{"formula": "gaseous AlCl2(hfac)", "case": "name: dichloro(hexafluoroacetylacetonato)aluminium", "xc": "r2SCAN-D4//ωB97X-D3(BJ)", "remark": "not checked against measurements", "first vertical ionization energy [eV]": 10.30, "ionization energy (adiabatic) [eV]": 10.25, "vertical electron affinity EA_v [eV]": 2.33, "EA_ad [eV]": 2.97, "anion VDE [eV]": 3.36}
{"formula": "gaseous BClBr", "case": "name: bromochloroboron", "xc": "CCSD(T)//ωB97X-D3(BJ)", "remark": "not checked against measurements", "first vertical ionization energy [eV]": 8.56, "vertical electron affinity EA_v [eV]": 0.84, "EA_ad [eV]": 1.58, "anion VDE [eV]": 2.42}
{"formula": "gaseous Mo(CO)3(CNMe)", "case": "name: tricarbonyl(methyl isocyanide)molybdenum", "xc": "ωB97M-V//ωB97X-D3(BJ)", "first vertical ionization energy [eV]": 7.21}
{"formula": "gaseous Sn(OH)(OiPr)", "case": "name: hydroxo(isopropoxo)tin", "xc": "B2GP-PLYP-D3(BJ)//ωB97X-D3(BJ)", "remark": "not checked against measurements", "first vertical ionization energy [eV]": 9.49, "ionization energy (adiabatic) [eV]": 8.88, "vertical electron affinity EA_v [eV]": 0.33, "EA_ad [eV]": 0.57, "anion VDE [eV]": 0.93}
{"formula": "gaseous RuCpMe", "case": "name: (cyclopentadienyl)(methyl)ruthenium", "xc": "B2GP-PLYP-D3(BJ)//ωB97X-D3(BJ)", "remark": "not checked against measurements", "first vertical ionization energy [eV]": 7.23, "ionization energy (adiabatic) [eV]": 6.94, "vertical electron affinity EA_v [eV]": 0.10}
{"formula": "gaseous ZrMeF2", "case": "name: difluoro(methyl)zirconium", "xc": "B2GP-PLYP-D3(BJ)//ωB97X-D3(BJ)", "remark": "not checked against measurements", "first vertical ionization energy [eV]": 7.60, "ionization energy (adiabatic) [eV]": 7.29, "vertical electron affinity EA_v [eV]": 0.75, "EA_ad [eV]": 0.83, "anion VDE [eV]": 0.85}
{"formula": "gaseous Ir(MeCp)(C4H6)", "case": "name: (butadiene)(methylcyclopentadienyl)iridium", "xc": "ωB97M-V//ωB97X-D3(BJ)", "remark": "not checked against measurements", "first vertical ionization energy [eV]": 7.21, "ionization energy (adiabatic) [eV]": 6.73}
{"formula": "gaseous IrCl2(NH2)", "case": "name: amidodichloroiridium", "xc": "PBE0-D3(BJ)//ωB97X-D3(BJ)", "remark": "not checked against measurements", "first vertical ionization energy [eV]": 8.54, "ionization energy (adiabatic) [eV]": 8.47, "vertical electron affinity EA_v [eV]": 1.57, "EA_ad [eV]": 2.26, "anion VDE [eV]": 2.68}